DFT results

wet-etch cleavage of the Si-C bond of SiF3-C6H5 by OH⁻ in water (cluster stand-in for an as-deposited or plasma-exposed low-k film), extra explicit waters: 3, etchant: 1 M, mechanism: associative by ωB97M-V/SMD//B3LYP-D4 (remark: this method missed its lab check) → electronic energy of the first intermediate relative to the separated reactants (adduct) -145.1 kJ/mol, electronic energy of the second transition state relative to the separated reactants (Si-O forms) -105.7 kJ/mol, electronic energy of the second intermediate relative to the separated reactants (adduct) -112.5 kJ/mol, electronic energy of the third transition state relative to the separated reactants (Si-C breaks and H transfer) -8.0 kJ/mol, electronic energy of the product complex relative to the separated reactants -243.6 kJ/mol